DFT results

Calculations on monolayer GaSe on a polar monolayer of α-In2Se3-type In2Te3 (2×2 on √3×√3 cells, rotated by 30°, the polar layer strained to fit, the polar layer's dipole towards GaSe, which lies on its fourfold side) with HSE06 on r2SCAN+rVV10 geometries (remark: not checked against measurements) yield a ΔEC (GaSe − polar layer) of 0.379 eV and a vacuum-aligned CBM of GaSe (vacuum reference below the polar layer) of -4.373 eV.